First-principles data

DFT-r2SCAN gives the point defect Zn_Al (site 2 of 4) in kyanite (Al2SiO5) [P-1] (1 in 8) a net μ_spin per cell of 1 Bohr magnetons and a largest local magnetic moment (spin contribution) of 0.323 Bohr magnetons. DFT (LDA) predicts that the neutral point defect Vac_Ti in orthorhombic TiGeO4 [Pmc2_1] (24-atom cell) has a net μ_spin per cell of 2 Bohr magnetons and a largest local magnetic moment (spin contribution) of 0.403 Bohr magnetons. DFT-HSE06 predicts that orthorhombic Zr3Mn3Ir3Si2Ge [Imm2] has a calculated E_gap of 1.73 eV. HSE06+D3 predicts that Bi4Sb2Se4S2Te3 [P-1] has an average nearest-neighbor distance around Sb (CN = 6) of 2.947 angstrom. TASK predicts that the cubic LiCaCoH6 (110) surface [F-43m] (4.7 Å film) has an ionization potential (IP) of 4.68 eV. r2SCAN+D3(BJ) gives the point defect S_O (4-fold site) in bridgmanite (magnesium metasilicate) (1 in 24) a substitutional energy of 6.58 eV. DFT-r2SCAN gives trigonal Ca2Ni3CuSi2 [P3m1] a V/N of 17.0 Å3/atom. r2SCAN+SOC gives the tetragonal Y5ScAl4 (110) surface [P4/mmm] (10.1 Å film) (remark: doubtful: it includes the strain energy of another functional's geometry) an E_surf of 1.15 J/m^2.